Computed values

According to DD-PBE0 on HSE06 geometries, Ga-site Cr (CrGa) in GaN (charge +1, spin 1, about C3v symmetry, nucleus: Ga with 4 N at 1.94 to 1.95 Å, 5.52 Å from the atom with the most spin, mean of 3 alike) (remark: the sign means little, as η is near 1) has a quadrupole coupling eQVzz/h of ⁶⁹Ga of 2.85 MHz.